First-principles data

Formula & Case & Theory & Remark & Result \\
\hline
the gas-phase reaction BH2N(C(CH3)(NCH3))(CH3) → BH2N(C(CH3)(N))(CH3) + CH3 & - & r²SCAN+rVV10//PBE0-D3(BJ) & not checked against measurements & molar enthalpy of reaction at 298 K 295.0 kJ mol⁻¹ \\
ZB InP & Ag interstitial (Ag$_\text{i}$), in the growth that favours it most, with chemical potentials relative to the elements of 0 eV for Ag & r²SCAN+rVV10 with HSE06 band edges & a lower state may be missing; not checked against measurements & formation energy E$_f$ of the defect with charge +1 for a Fermi level at the top of the valence band 0.57 eV; midgap formation energy 1.28 eV \\